r2SCAN gives W_Cu in infinite-layer SrCuO₂ [P4/mmm] (1-in-8 replacement) a ΔE_sub of -2.4 eV.
PBEsol predicts that Cd substituting for Na in Na2Ti6O13 [C2/m] (1 in 4) (remark: doubtful) has a ΔE_sub of 3.1 eV.
LDA gives Si_Al (13-fold site) in monoclinic Al8 Cu1 Rh2 [C2/m] (1-in-24 replacement) (remark: doubtful: it includes the strain energy of another functional's geometry) a ΔE_sub of 0.2 eV.
r2SCAN+rVV10 gives Lu_Mo (site 1 of 2) in beta′-MoO₃ (1-in-8 replacement) a ΔE_sub of 2.6 eV.
PET-OMat-S (machine-learned potential) predicts that Cl_I in monoclinic Br1 H1 I1 K1 [Pm] (1-in-8 replacement) has a ΔE_sub of -1.0 eV.
HSE06 gives Te_Se in Ni₃In₂Se₂ shandite (1-in-8 replacement) a ΔE_sub of 0.8 eV.
r2SCAN predicts that La_Mo (site 1 of 2) in δ3-MoN (1-in-16 replacement) (remark: doubtful) has a ΔE_sub of 2.0 eV.
PET-MAD-S 1.6+D3(BJ) (machine-learned potential) predicts that Sb_As (next to 4 In) in triclinic ordered In₀.₇₅Ga₀.₂₅P₀.₂₅As₀.₇₅ [P1] (1-in-12 replacement) has a ΔE_sub of 0.7 eV.
SCAN predicts that Co substituting for Pt in PtAl5 [I4/mcm] (1 in 4) (remark: doubtful: it includes the strain energy of another functional's geometry) has a ΔE_sub of 1.9 eV.
r2SCAN gives Pb substituting for Ti in C15 TiCo2 [Fd-3m] (1 in 8) a ΔE_sub of 2.2 eV.
rMS-RPBEl predicts that Te substituting for Br (2-fold site) in InCdBr3 [Pnma] (1 in 24) (remark: doubtful: it includes the strain energy of another functional's geometry) has a ΔE_sub of 1.4 eV.
PET-OMAD-S (machine-learned potential) gives As_Sb in hexagonal C2 Cu1 Sb1 Sc4 [P6̄m2] (1-in-4 replacement) a ΔE_sub of -0.3 eV.
HSE06 gives Na_Sr in orthorhombic SrSnO₃ [Pnma] (1-in-8 replacement) a ΔE_sub of 5.9 eV.
OFR2 gives Bi_Pb in tetragonal Nb1 O6 Pb2 Ti1 [P4/mmm] (1-in-8 replacement) (remark: doubtful: it includes the strain energy of another functional's geometry) a ΔE_sub of 1.9 eV.
r2SCAN+rVV10 gives Pb substituting for Ga (next to 2 As and 2 Sb) in Ga4AsSb3 [P-4m2] (1 in 16) (remark: doubtful) a ΔE_sub of 1.3 eV.
r2SCAN+rVV10 gives Cu_Ge in monoclinic In₂Ge₂O₇ (1-in-6 replacement) a ΔE_sub of 6.5 eV.